formula  symmetry  method  result
BiTiS2  R-3m  r²SCAN  S 3p electron count per atom (filled states) 4.6; centroid of the occupied S 3p PDOS (EF = 0) -4.03 eV
NiPt6Ga2  C2/m  r²SCAN  Ga 4p electron count per atom (filled states) 2.3; centroid of the occupied Ga 4p PDOS (EF = 0) -4.81 eV
K2In2Se3  C2/m  r²SCAN+rVV10  K 3p electron count per atom (filled states) 6.0; normalized first moment of the occupied K 3p projected density of states about the VBM -13.71 eV; In 5s electron count per atom (filled states) 1.1; normalized first moment of the occupied In 5s projected density of states about the VBM -5.37 eV; In 5p electron count per atom (filled states) 1.7; Se 4p electron count per atom (filled states) 4.8
Tb3Co2Ge3  Cmcm  r²SCAN  Tb 5d electron count per atom (filled states) 2.2; centroid of the occupied Tb 5d PDOS (EF = 0) -2.35 eV; Co 3d electron count per atom (filled states) 7.8; centroid of the occupied Co 3d PDOS (EF = 0) -1.92 eV; Ge 4s electron count per atom (filled states) 1.4; centroid of the occupied Ge 4s PDOS (EF = 0) -8.82 eV